[HSE06-D3//r2SCAN+rVV10] H2 adsorbed on GaN(0001), with OH on three in four of the top Ga atoms and H2O on the rest, coverage 0.95 per nm², intact (remark: not checked against measurements; the slab has an unscreened polarization field; the surface is metastable, as it has a lower form): adsorption energy, defined as E(adsorbate/surface) − E(surface) − E(free adsorbate) = -0.09 eV
[binary-encounter-Bethe (BEB) theory on Hartree-Fock orbitals with an ωB97M-V threshold] gaseous VCl3I, name: trichloroiodovanadium (remark: not checked against measurements; its ionization threshold is unsure): Maxwellian electron-impact ionization rate coefficient at T_e = 2 eV = 3.2e-16 m³/s, Maxwellian electron-impact ionization rate coefficient at T_e = 3 eV = 3e-15 m³/s
[LC-ωPBE-D3(BJ)/SMD//B3LYP-D4] aqueous cleavage of the Si-H bond of SiH2(NH2)-H (a cluster model of hydrogen-rich nitride or polysilazane) by F⁻, 3 additional explicit water molecules, 1 M etchant, associative mechanism (remark: this method missed its lab check): ΔG(INT3, adduct) vs. separated reactants at 25 °C = 33.9 kJ mol⁻¹, free energy of the Si–H bond-breaking transition state TS4 relative to the isolated reactants at 25 °C = 69.8 kJ mol⁻¹, Gibbs energy of the fourth intermediate relative to the separated reactants, with the bond broken and a new group on the center, 25 °C = 41.1 kJ mol⁻¹, Gibbs energy at 25 °C of transition state 5 (2 hydrogen transfers) with respect to the infinitely separated reactants = 49.5 kJ mol⁻¹, G_rel of the product complex (25 °C, reference: infinitely separated reactants) = -49.4 kJ mol⁻¹
[PBEsol on HSE06 geometries] C (Fd-3m), Si–C complex (Si(C)–C(i)), charge +1, spin 1/2, about Cs symmetry, nucleus: C with 4 C at 1.48 to 1.58 Å, 2.18 Å from the atom with the most spin, mean of 2 alike: isotropic ¹³C hyperfine coupling constant = 24.1 MHz, ¹³C anisotropic hyperfine parameter b (A∥ = a + 2b) = 2.33 MHz, spin-up minus spin-down electron count in the atom's Voronoi cell = 0.019 electrons
[DFT-r2SCAN] interstitial O near the interface of amorphous ZrO2 on amorphous Al2O3, 4.9 Å into the amorphous Al2O3 from interface 1, bonded to 2 Al + 1 O at charge +2, bonded to 4 Al at charge -2 (remark: one site in one model; shallow levels aren't counted; includes a wider rearrangement of the stack): most stable defect charge state with the Fermi energy at the amorphous ZrO2 valence-band edge = 1 e, stable charge state with the Fermi level at the conduction band minimum of a-ZrO2 = -2 e
[r2SCAN on r2SCAN+rVV10 geometries] AlN(10-10), with one OH on each top Al and one H on each top N, Ti atom (bonded to 4 Cl, and to 2 O of the surface) of intact adsorbed TiCl4, coverage 1.08 per nm² (remark: the surface is metastable, as it has a lower form): Q_Bader of Ti (ground state) = 2.14 e
[r2SCAN+rVV10//rev-vdW-DF2] reaction RhH(PF3)4(g) + Al(N(CH3)2)3(g) → RhAl(s) + HN(CH3)2(g) + 4 PF3(g) + 2 CH3NCH2(g) + H2(g) (remark: this method missed its lab check, putting depositions too far uphill): electronic energy of reaction = 3.84 eV, Gibbs reaction energy at 200 °C, all gases at 1 bar each = -1.09 eV, Gibbs reaction energy at 300 °C, all gases at 1 bar each = -2.01 eV, Gibbs reaction energy at 400 °C, all gases at 1 bar each = -2.91 eV
[LAK on r2SCAN geometries] amorphous mixed oxide of indium, gallium and zinc in the atomic proportions 2:1:1, Zn atom (bonded to 4 O; 3.36 Å from the defect) at an O vacancy holding one H (charge -1; as H on metal; the missing O was bonded to 1 Ga and 2 Zn; nearest metals Zn at 1.6 Å, Ga at 1.6 Å, Zn at 2.6 Å, Zn at 2.7 Å and Zn at 3.4 Å) (remark: such values missed their lab check; a learned potential made the glass; it may ionize in a larger cell; metals trap two of the electrons, and in HSE06 such forms are almost never as stable as charge +1): ⁶⁷Zn quadrupolar coupling constant C_Q = -9.8 MHz
[optB86b-vdW on r2SCAN geometries] IrAl (Pm-3m), Sb migration by the vacancy mechanism, on Ir's site, paired with a vacancy of Ir (remark: the same calculation in r2SCAN missed its lab check; may not be converged with the cell's size; an upper bound): diffusion activation energy at constant vacancy concentration = 3.53 eV
[DFT-HSE06] Si dangling bond (backed by two O and one Si) with As in place of the Si near the interface of SiO2 on Si(001) (model 2), 0.9 Å from interface 1 on the amorphous SiO2 side (remark: one site in one model; the defect moves or rebonds away from this site; not checked against measurements): passivation reaction energy (negative if exothermic) exchanging atoms with grey As and Si (Fermi level at mid-gap of Si) = 2.40 eV
[DFT-HSE06] o-HfO2 (Pca21), Sc on the Hf site (Sc(Hf)), charge +1, spin 1, about C1 symmetry, nucleus: Hf with 7 O at 2.09 to 2.22 Å, 2.14 Å from the atom with the most spin (remark: a lower, rearranged state exists; the electron may be partly the host's own; the isotropic part lacks core polarization): A_iso(¹⁷⁷Hf) = -10.5 MHz, axial part (A∥ − A_iso)/2 of the ¹⁷⁷Hf hyperfine tensor = -0.41 MHz
[r2SCAN+rVV10] slab model of the orthorhombic Pca21 Hf0.5Zr0.5O2 (001) surface (free-standing, 6 cation layers), c polar axis, Hf and Zr ordered in alternate planes, +1.5% biaxial in-plane strain, 1 pairs of OH⁻ (positive face) and H⁺ (negative face) per 27 Å² cell (remark: not checked against measurements; rough, as the bare film leaves this phase): ΔE per surface charge pair added by H2O uptake, vs. the bare slab (negative if favorable) = -1.310 eV